| compound | space group | functional | volume [Å³/atom] |
|---|---|---|---|
| LaPdNiGe2 | P4/nmm | DFT (r2SCAN) | 18.1 |
| Cs2PuO2Br4 | C2/m | DFT-PBEsol | 31.9 |
| YMoN3 | P21/m | PET-OMAD-S (machine-learned potential) | 15.1 |
| BaAu2GaGe | P4/nmm | DFT-PBEsol | 22.0 |